Q: What does r²SCAN give for orthorhombic Sr2Zn3 in Immm, No. 71?
A: The calculated density is 4.678 g/cm³, the average nearest-neighbour interatomic distance is 2.882 Å, the unit-cell parameter a is 4.453 Å, the b-axis lattice constant is 5.926 Å, the c is 9.990 Å and the avg. NN distance at the Sr site (15 neighbors) is 3.617 Å.

Q: What does HSE06 give for orthorhombic Cd2HgZnSe3S in Pmm2, No. 25?
A: The calculated density is 5.933 g/cm³, the average nearest-neighbour interatomic distance is 2.529 Å, the unit-cell parameter a is 4.194 Å, the b-axis lattice constant is 8.483 Å, the c is 5.977 Å and the avg. distance from Se to its 4 NNs is 2.621 Å.